Computed values

crystal; system; method; remark; log10 k_fwd (k_fwd in s⁻¹, adsorbed reactant) at 250 °C
amorphous SiO2 with 4.1 OH per nm²; "reaction O-H* + HfCpCl3 → O-HfCl3* + CpH (HfCpCl3 = trichloro(cyclopentadienyl)hafnium) at a full inhibitor layer of acetic acid (bound by AcOH + OH* → C2H3O2* + H2O; 3.4 per nm²), less one molecule per cell,, 1.45 nm² cell, gas at 10 Pa"; transition-state theory on optB88-vdW//r2SCAN+rVV10; "not checked against measurements; one patch of a glass that a learned potential made; the slab has a lower form; with estimated vibrations"; -0.9